compound & system & theory & pre-recoil Cl–Ge bond distance between the kicked species and the surface [angstrom] & atoms-in-molecules (AIM) charge on the kicked Cl before the impulse [e] \\
\hline
HCl/Ge(100) at a coverage of 0.8 HCl per nm² (starting from the clean p(2×2) buckled-dimer surface) & recoil ejection of Cl from the surface, momentum imparted along the outward normal to the topmost atom, Cl, held to the surface by 1 Cl-Ge bond, 1.28 nm² surface cell at 0 K & DFT-r2SCAN & 2.20 & -0.55 \\